Calculated properties

a (001)-oriented Al₂O₇V₂ surface (No. 15) (9.7 Å film) was studied in r2SCAN, where its mean distance to the nearest neighbour equals 1.783 Å, its distance between the film's outermost nuclei equals 8.252 Å and its shortest distance between two atoms equals 1.732 Å.